* La₂CI₂ (#166): r2SCAN+rVV10 ΔHf -1.10 eV/atom